First-principles data

CsCuZnHfS4 in Ama2, no. 40, substitutional phosphorus impurity at the sulfur site (PS)
functional: the study of a defect (r2SCAN+rVV10, against HSE06's band edges)
defect's formation energy in mid-gap, under the growth that favours it: 0.35 eV